DFT results

formula; symmetry; method; result
Sc4Zn3Al; No. 166; r²SCAN; "optical absorption per unit volume of a small spherical particle in water between 400 and 700 nm 16 μm²/μm³; optical absorption per unit volume of a small spherical particle in water between 700 and 1350 nm 4.5 μm²/μm³"
KNp2Se6; No. 71; r2SCAN+rVV10; "potassium electric field gradient (Vzz) 0.25 ×10²¹ V/m²; ηQ(K) 0.80; magnitude of the K quadrupole coupling constant 0.361 MHz; highest nuclear quadrupole resonance frequency of potassium 0.199 MHz"